According to hybrid DFT (HSE06), Zr6CO2 (P-31m) has a formation energy of -1.47 eV/atom.
At the DFT (r2SCAN) level, GaAlAg2Cl2Br6 (P1) shows an electron effective mass of 0.46 m_e.
According to r2SCAN+rVV10, a 2D sheet of Nb3Te2 (I4/mmm) (layer count 2) has a density of states within about 0.2 eV of the Fermi level of 0.460 states/eV per atom.
At the DFT-PBEsol level, a W_Ru center (next to 2 Al, 2 Rh, 4 Ru and 6 Ti) in Al2RhRu3Ti2 (Pmm2) (1 of 12 replaced) shows a density of states within about 0.4 eV of the Fermi level of 0.514 states/eV per atom.
At the DFT-PBEsol level, Sr4MgZnSb4 (Cm) shows a formation energy of -0.87 eV/atom.
At the hybrid DFT (HSE06) level, a neutral Ru_Ti center (next to 1 Al, 8 Ru and 5 Ti) in Al3Ru8Ti5 (P2/m) (32-atom supercell, elemental reference states) (remark: doubtful: it includes the strain energy of another functional's geometry) shows a formation energy of 3.36 eV.
According to DFT-PBEsol, μ-Fe6Ta7(10-11) (film thickness 12.5 Å) has a work function of 4.28 eV.
At the hybrid DFT (HSE06) level, Ta2Ge(101) (I4/mcm) (film thickness 6.0 Å) shows a work function of 3.97 eV.